Simulation summary

the aqueous cleavage of the Sn-O bond of SnF3-OSi(OH)3 (a cluster model of a silicate of Sn) by acid hydrolysis with H3O⁺, 3 further explicit waters, etchant at 1 mol/L, hydrolysis by r2SCAN-D4/SMD//B3LYP-D4 (remark: this method missed its lab check; includes the metal's uptake of water; the metal may hold too few waters; forms with a further bridge, which can be much lower, were left out) -> Gibbs free energy of association of the separated reactants into the reactant complex at 25 °C -93.5 kJ mol⁻¹, Gibbs energy of activation Δ‡G from separated reactants (tin–oxygen bond cleavage, T = 25 °C) -42.8 kJ mol⁻¹, Gibbs free energy of the product complex relative to the separated reactants at 25 °C -86.8 kJ mol⁻¹
the gas-phase ion-pair formation e⁻ + TeH(NHtBu) → Te(NHtBu)⁺ + H⁻ + e⁻ by r2SCAN-D4//ωB97X-D3(BJ) (remark: not checked against measurements; a ground state's spin is unsure) -> minimum energy thermochemically required for the reaction at 0 K 9.19 eV
bare Cu(100) surface, ordered monolayer of the carboxylic acid C8H8O2 (R-COOH → RCOO* + ½ H2, R = benzyl), 5.26 molecules per nm², 2 per cell by rev-vdW-DF2 (remark: this kind of calculation missed its lab check; such tilts were far too large) -> average chain tilt angle with respect to the surface normal 21.5 degrees
heavily selenium-doped β-Ga2O3 (C2/m) with dopants occupying 4.17% of the gallium sites (1.6×10²¹ atoms/cm³), periodic array of neutral dopants, site beside 4 O, at the undoped r2SCAN lattice, site symmetry m, no spin-orbit coupling by LAK on r2SCAN geometries (remark: not checked against measurements; another form is close in energy, and other methods may prefer it) -> energy shift on doping of the lowest component of the split valence band maximum in the majority-spin channel -0.169 eV, share of the majority-spin VBM spectral weight carried by the lowest split level 8 %, dopant-induced shift ΔE of the second-lowest sublevel of the majority-spin valence-band edge -0.076 eV, host VBM character of the second-lowest VBM-derived majority-spin level 9 %, change in energy on doping of the third-lowest level split from the valence band edge, majority spin 0.026 eV, majority-spin weight of the third-lowest level split from the VBM 73 %
AlN(0001) with 3/4 ML of F (1 ML = one per top-layer Al atom), surface Al atom (bonded to 3 N, and to C of the adsorbate; 1.6 Å below the adsorbate-free surface's top heavy atom) beside reacted GaMe3 (split into C2H6Ga (on Al and F) and CH3 (on Al)), coverage 1.00 per nm² by PBEsol ΔSCF on r2SCAN+rVV10 geometries (remark: its lab check passed, but had no case like this; the slab has an unscreened polarization field; the slab's own field lowers the top's lines by roughly 0.55 eV against the substrate's; its calibration, in a metal, may not carry over; other products may be lower) -> BE(Al 2p3/2) relative to E_vac of the surface prior to adsorption (single-line experimental calibration) 79.01 eV
cubic BAs (F-43m), interstitial W, neutral by r2SCAN -> d(W–B) to the closest B atom 2.14 Å, W–B distance (2nd to 4th nearest B atoms) 2.16 Å, W–As interatomic distance (6 closest As neighbours) 2.57 Å
NaCl-type AlN with 25% Be and 25% Hf substitution on the cation sublattice, stress-free, one quasi-random Al24Be12Hf12N48 cell by r2SCAN+rVV10 -> average Bader charge of Al 2.53 e, average Bader charge of Hf 2.42 e, average Bader charge of Be 1.73 e, average Bader charge of N -2.30 e
(101)-oriented α-cristobalite SiO2 with surface concentrations of 2.4 × 10¹⁴ OSi(CH3)3/cm² and 2.4 × 10¹⁴ OH/cm², surface Si atom (bonded to O and 2 C, and to C of the adsorbate; 1.3 Å below the adsorbate-free surface's top heavy atom) beside reacted C2H2 (turned into C3H5 (with CH3 from the slab, on Si)), coverage 0.61 per nm² by r2SCAN+rVV10 (remark: one of several forms of this termination; other products may be lower) -> r(Si-O) 1.67 Å, d_min(Si–C) 1.86 Å, d_max(Si–C) 1.87 Å, bond length between surface Si and adsorbate C 1.86 Å